| formula | space group | system | functional | work function [eV] |
|---|---|---|---|---|
| O8Ru3Ti | Immm, #71 | (110) face, Ti-terminated, with O beneath | r²SCAN | 3.17 |
| BaAg2Sn2 | I4/mmm | (001) surface, ending in half a plane of Ba over Sn | r²SCAN | 2.37 |
| Au2Ca | Imma, #74 | (011) face, Au-terminated, with CaAu beneath | r²SCAN | 3.77 |
| InNi2Pr | Pmma, #51 | (101) face, Pr-terminated, with Ni beneath | r²SCAN | 2.83 |
| ErRh2Si2 | I4/mmm, #139 | (001) face, terminated by half a plane of Er, with Si beneath | r²SCAN | 2.94 |
| AuCa5Zn2 | I4/mcm, #140 | (110) face, Zn-terminated, with Ca4Zn2 beneath | r²SCAN | 3.33 |
| Ca3Rh4Al12 | P63/mmc | (10-10) surface, ending in half a plane of Ca over 4 Al | r²SCAN | 3.35 |
| InIrO4 | P21/c | (100) surface, ending in half a plane of O over O and Ir | r²SCAN | 6.82 |